{"compound": "Au2Cu4MgZn", "space_group": "C222", "method": "DFT (LDA)", "remark": "doubtful: it includes the strain energy of another functional's geometry", "excess enthalpy over a mechanical mixture of I4̄m2 AuCu₂Zn and I4̄m2 AuCu₂Mg [meV per atom]": 4.958}